## cassiterite (SnO2), pair made of a zinc-for-tin substitution and a zinc-for-tin substitution, charge -3, spin 1/2, about Cs symmetry, nucleus: Sn with 6 O at 2.01 to 2.10 Å, 3.69 Å from the atom with the most spin
r2SCAN on HSE06 geometries results
remark: the isotropic part lacks core polarization
a_iso(¹¹⁹Sn): 19.1 MHz
A_dip(¹¹⁹Sn) (A∥ = A_iso + 2A_dip): -0.41 MHz

## OH-terminated Si(111) (one OH per top-layer Si), etch step (*Si)3Si(OH) + H2O(g) + H2O(g) → (*Si)2Si(OH)2 + *SiH + H2O(g) (H2O breaking the Si-Si back bond, with a second H2O as the proton's relay), 1.15 nm² cell
r2SCAN+rVV10 results
remark: the saddle covers only a later part of the step
change in zero-point energy from the adsorbed reactant to the transition state: -0.19 eV
ZPE correction to the transition-state energy relative to the separated reactants: 0.06 eV

## amorphous In-Zn oxide (In:Zn = 5:1), O atom (bonded to 3 In; 3.13 Å from the defect) at an O vacancy holding one H (charge -1; as H on metal; the missing O was bonded to 3 In; nearest metals In at 1.9 Å, In at 2.0 Å, In at 3.4 Å, In at 3.5 Å and Zn at 3.5 Å)
r²SCAN results
remark: not checked against measurements; a learned potential made the glass; it may ionize in a larger cell; metals trap two of the electrons, and in HSE06 such forms are almost never as stable as charge +1; without the cell's charged background, about 0.2 eV higher per unit of positive charge; with the core hole its sign may differ
initial-state O 1s core-level shift (CLS) from the mean O binding energy in the defect-free film: 0.00 eV
O 1s binding energy shift in the initial-state approximation, relative to the same atom without the defect: -0.13 eV

## polar orthorhombic (Pca21) HfO2 with Mg on 3.12% of the cation sites, compensating vacancies on 1.56% of the O sites and uncompensated vacancies on 3.12% of the O sites, stress-free, one quasi-random Hf31MgO61 cell, single domain, axis 1 the long one and 3 along the polarization as counted from fluorite
r2SCAN+rVV10 results
remark: not checked against measurements
C11: 378 GPa
C22: 388 GPa
C33: 383 GPa
C23: 129 GPa
C13: 115 GPa
C12: 148 GPa